DFT results

Calculations on orthorhombic CaPdAg (Pnma) with DFT-r2SCAN yield an average volume per atom of 21 A^3/atom. With DFT-r2SCAN, we obtain for tetragonal LaO (P4/nmm) a phonon-limited resistivity at 300 K along the most conductive direction (r2SCAN) of 23.13 μΩ·cm, a ρ_max/ρ_min over crystal directions in r2SCAN of 6.01, a ρph(77 K) from Ziman's formula with r2SCAN of 4.24 μΩ·cm, a temperature coefficient of the phonon-limited resistivity at 300 K in r2SCAN of 0.395 % per K, a Drude momentum relaxation time at T = 300 K calculated with r²SCAN of 25.3 fs and a ħω_p (r²SCAN) of 2.46 eV.